rSCAN gives Mg2Cd2CaZnO6 (Cm) (remark: doubtful: it includes the strain energy of another functional's geometry) an excess enthalpy over a mechanical mixture of Cm MgCdZnO3 and Cm MgCdCaO3 of 18.91 meV per atom.